Computed values

| crystal | case | theory | remark | enthalpy at 298 K with respect to the infinitely separated reactants [kJ mol⁻¹] |
|---|---|---|---|---|
| the reactant complex of the gas-phase ligand exchange SiF4 + AlCl3 → SiClF3 + AlCl2F | singlet | r2SCAN-D4//ωB97X-D3(BJ) | not checked against measurements | -31.5 |